First-principles data

Crystal & Symmetry & Functional & Distance to the next valence band of its spin [eV] \\
\hline
BaCuCmS$_{3}$ & Cmcm, No. 63 & r²SCAN & 0.01 \\